Simulation summary

* NiCdO<sub>2</sub> [#156]: MACE-MPA-0 (machine-learned potential) (remark: doubtful: it relaxed to a cell whose proportions differ from the given one's by over 8%) elastic constant C44 13.07 GPa, Poisson's ratio (Hill average) 0.414, longitudinal speed of sound in a polycrystal 4.535 km/s, transverse speed of sound in a polycrystal 1.737 km/s, elastic Debye temperature 240.6 K
* rock-salt AgCl [Fm-3m], +1.6% biaxial strain in the (111) plane: GFN1-xTB (tight binding) energy relative to the unstrained cell 0.535 meV/atom, mean in-plane stress, positive in tension 0.255 GPa
* ordered CsCl<sub>0.5</sub>Br<sub>0.5</sub> [#99], (001) plane strained biaxially by -1%: PBE0@PBE calculated band gap 6.36 eV
* NaCuH2S2 [Pccm]: PET-OMat-S (machine-learned potential) volume 16.8 Å³/atom
* ordered Na<sub>0.25</sub>Li<sub>0.75</sub>Ta<sub>0.5</sub>Nb<sub>0.5</sub>O<sub>3</sub> [#8], (001) plane strained biaxially by -1.5%: CHGNet 0.3.0+D3(BJ) (machine-learned potential) volume 14.6 Å³/atom
* ordered In<sub>0.5</sub>Ga<sub>0.5</sub>As [#39], -0.5% strain applied along the [001] axis: revPBE energy relative to the unstrained cell 0.112 meV/atom, uniaxial stress, positive in tension -0.237 GPa
* PtCo<sub>3</sub>Fe<sub>4</sub> [#229]: DFT (PBEsol) (remark: without LO-TO splitting) highest zone-center phonon 317 cm-1
* Ba2SnTiO6 [P4/mmm]: DFT (PBE) lattice constant a 4.119 Å, lattice constant c 8.197 Å, density 6.414 g/cm³, mean distance to the nearest neighbour 2.192 Å, shortest distance from Ba to its first shell of neighbours 2.860 Å, longest distance from Ba to its first shell of neighbours 2.951 Å